GaAl3P4 in P-43m, Mg on Ga's site, an ordered alloy by r²SCAN → Bader charge on Mg for defect charge state q = -1 1.61 e
MgF2(110), top Mg atom (originally bonded to 5 F) carrying 2 OiPr (the surface has 2 F fewer), 1.58 nm² cell by r2SCAN+rVV10 (remark: a state may be metastable) → Mg Bader charge 1.78 e, combined Bader charge of the ligands -1.68 e, displacement of the Mg atom toward the vacuum 0.09 Å, shortest bond length between the Mg atom and the surface 1.94 Å, N_b(Mg–surface), remaining 3